Calculated properties

According to r2SCAN+U, CoV3O8 (space group Iba2) has a volume of 12.3 Å³ per atom.
At the DFT-r2SCAN level, YbH<sub>2</sub>P<sub>2</sub>O<sub>7</sub> (space group C2/c, monoclinic) shows an interband ε2 (0.5 eV) of 0.12, an interband ε2 (0.75 eV) of 0.07, an interband ε2 (1 eV) of 0.05, an interband ε2 (1.25 eV) of 0.05, an interband ε2 (1.5 eV) of 0.05 and an interband ε2 (2 eV) of 0.09.
According to r2SCAN+rVV10, Sb<sub>2</sub>Br<sub>9</sub> (space group P-3m1, trigonal) has a nearest neighbours (Sb–Br) of 2.50 Å.
According to DFT-r2SCAN, Sr<sub>6</sub>Sn<sub>2</sub>O (space group P2<sub>1</sub>/c, monoclinic) has a density of 4.38 g/cm³.
According to DFT-r2SCAN, Y<sub>2</sub>PSe (space group Pmmn, orthorhombic) has a states at the Fermi level per eV per atom of its element (Y 4d) of 0.45, a states at the Fermi level per eV per atom of its element (P 3p) of 0.051 and a states at the Fermi level per eV per atom of its element (Se 4p) of 0.054.
At the DFT-r2SCAN level, LaCeGe4 (space group I-4m2) shows an energy of formation of -0.70 eV per atom.
According to DFT-r2SCAN, Zr<sub>2</sub>FePdCu<sub>2</sub>In<sub>2</sub> (space group P-4m2, tetragonal) has a nearest neighbours (Cu–In) of 2.76 Å, a nearest neighbours (Fe–In) of 2.76 Å, a nearest neighbours (Zr–Cu) of 2.78 Å, a nearest neighbours (Zr–Fe) of 2.78 Å and a nearest neighbours (Zr–Pd) of 2.80 Å.
At the DFT-r2SCAN level, Y<sub>3</sub>Mg<sub>2</sub>Ir<sub>3</sub>Zn (space group Amm2, orthorhombic) shows a width of hyperbolic range of 0.00 eV and a mean interband ε2 from 800 to 2500 nm of 37.
According to DFT-r2SCAN, Zn<sub>2</sub>InGa<sub>5</sub> (space group Immm, orthorhombic) has a states at the Fermi level per eV per atom of its element (Zn 3d) of 0.014, a states at the Fermi level per eV per atom of its element (In 5s) of 0.12, a states at the Fermi level per eV per atom of its element (In 5p) of 0.37, a states at the Fermi level per eV per atom of its element (Ga 4s) of 0.12 and a states at the Fermi level per eV per atom of its element (Ga 4p) of 0.25.
At the DFT-r2SCAN level, Cs3AcNp2O9 (space group P-3m1) shows an energy of formation of -2.89 eV per atom.
At the r2SCAN+rVV10 shifted to the HSE06 gap level, Tl<sub>4</sub>InI<sub>5</sub> (space group I4/m, tetragonal) shows a refractive index at long wavelengths of 2.45, an electronic permittivity of 6.00, a refractive index at 589 nm of 2.71, a birefringence at long wavelengths of 0.003, a birefringence at 589 nm of 0.014 and an onset of direct absorption at 1 per μm of 2.29 eV.
According to r2SCAN+rVV10, Y5BiSe4 (space group C2/m) has an elastic constant (C11) of 110 GPa, an elastic constant (C12) of 76.0 GPa, an elastic constant (C13) of 51.7 GPa, an elastic constant (C22) of 128 GPa, an elastic constant (C23) of 34.5 GPa and an elastic constant (C33) of 150 GPa.
According to DFT-r2SCAN, Sc<sub>5</sub>TiRu<sub>6</sub> (space group Cmmm, orthorhombic) has a permittivity at 633 nm (ε1) of 8.8 and a permittivity at 633 nm (ε2) of 13.
According to DFT-r2SCAN, NaGd(SO<sub>4</sub>)<sub>2</sub> (space group P2<sub>1</sub>/m, monoclinic) has a site moments (Gd) of 6.87 μB.
At the r2SCAN+rVV10 shifted to the HSE06 gap level, KCdPuTe3 (space group Cmcm) shows a refractive index at long wavelengths of 2.50, an electronic permittivity of 6.24, a refractive index at 589 nm of 2.85, a birefringence at long wavelengths of 0.162, a birefringence at 589 nm of 0.416 and an onset of direct absorption at 1 per μm of 2.13 eV.
At the DFT-r2SCAN level, Ni<sub>3</sub>Pt<sub>2</sub> (space group R-3m, rhombohedral) shows a magnetisation of 0.55 T and a spin polarisation at Fermi level of -52 %.
At the DFT-r2SCAN level, ZrIrSi (space group P-62m, hexagonal) shows a states at Fermi level with spin-orbit coupling of 0.43 per eV per atom and a cohesive energy with spin-orbit coupling of 6.70 eV/atom.
According to DFT-HSE06, Cs<sub>2</sub>CuAuF<sub>8</sub> (space group Immm, orthorhombic) has a calculated band gap of 3.49 eV.
At the DFT-r2SCAN level, TaPd<sub>2</sub>Cu (space group I4/mmm, tetragonal) shows a mean Bader charge (Ta) of 1.47 e, a mean Bader charge (Pd) of -0.66 e and a mean Bader charge (Cu) of -0.15 e.
According to DFT-r2SCAN, Ca2GaSnN (space group P21/m) has an elastic constant (C11) of 116 GPa, an elastic constant (C12) of 33.7 GPa, an elastic constant (C13) of 29.2 GPa, an elastic constant (C22) of 124 GPa, an elastic constant (C23) of 23.0 GPa and an elastic constant (C33) of 79.4 GPa.
At the r2SCAN+rVV10 level, C24H32N6O2S4 (space group P-1) shows a volume of 9.9 Å³ per atom.
At the DFT-r2SCAN level, CaTaGe (space group P4/nmm, tetragonal) shows an elastic constant (C11) of 113 GPa, an elastic constant (C12) of 80.4 GPa, an elastic constant (C13) of 35.3 GPa, an elastic constant (C33) of 101 GPa, an elastic constant (C44) of 50.7 GPa and an elastic constant (C66) of 86.3 GPa.
According to r2SCAN+U, Li<sub>6</sub>MnFe<sub>2</sub>O<sub>6</sub> (space group C2/m, monoclinic) has an energy of formation of -1.86 eV per atom.
At the DFT-HSE06 level, TeSe<sub>2</sub> (space group P2, monoclinic) shows a calculated least direct gap of 1.03 eV, a calculated band gap with spin-orbit coupling of 0.72 eV and a calculated least direct gap with spin-orbit coupling of 0.85 eV.